First-principles data

Calculations on octafluorocyclobutane adsorbed on chlorinated monoclinic HfO2(-111), with 2.3 terminal Cl and 6.9 bridging Cl per nm² (coverage 0.76 per nm², intact) with r2SCAN+rVV10 yield a Q_Bader(adsorbate), net of -0.03 e and a vacuum level shift upon adsorption of -0.07 eV.
With r2SCAN+rVV10, we obtain for the etch step (*CH2)SiF3 + HF(g) → *CH3 + SiF4(g) (HF breaking the last Si-C back bond) on α-cristobalite SiO2(101) at a single-silanol coverage of 4.9 groups/nm² (1.63 nm² cell) (remark: charges from the smooth valence density) a transition-state Bader charge q of the reacting carbon atom of -1.41 e, a transition-state Bader charge q of the reacting silicon atom of 3.22 e, a transition-state Bader charge q of the reacting fluorine atom of -0.79 e and a transition-state Bader charge q of the reacting hydrogen atom of 0.50 e.
With ωB97M-V//ωB97X-D3(BJ), we obtain for the gas-phase ligand exchange Cu(acac)2 + SiCl4 → Cu(acac)Cl + SiCl3OC(CH3)(CHC(CH3)(O)) (acac: acetylacetonate) (remark: not checked against measurements) a H(products) − H(reactants) at 298 K of 36.5 kJ mol⁻¹, a Gibbs free energy change for the reaction at 100 °C and 1 bar of 25.7 kJ mol⁻¹, a Gibbs free energy change for the reaction at 200 °C and 1 bar of 23.2 kJ mol⁻¹, a Gibbs free energy change for the reaction at 300 °C and 1 bar of 20.8 kJ mol⁻¹ and a Gibbs free energy change for the reaction at 400 °C and 1 bar of 18.4 kJ mol⁻¹.
Calculations on an O atom (neighbours Zn at 1.96 Å (which has 4 O), Zn at 2.03 Å (4 O), Zn at 2.03 Å (4 O), In at 2.16 Å (5 O)) in amorphous oxide of In and Zn in the atomic ratio 1:5 (defect-free, quenched sample 6, rearranged to a lower form, 1 eV broadening, energy scale calibrated to ZnO's measured peak) with r2SCAN with a full core hole (remark: not checked against measurements; a learned potential made the glass) yield an O K-edge XAS peak cross-section (1st of 4 peaks) of 1.07 Mb, an O K-edge absorption cross section at the 2nd of 4 peaks of 0.75 Mb, an O K-edge XAS peak height (absolute cross section, 3rd of 4 peaks) of 0.68 Mb and an absolute height of the 4th of 4 oxygen K-edge XAS peaks of 0.50 Mb.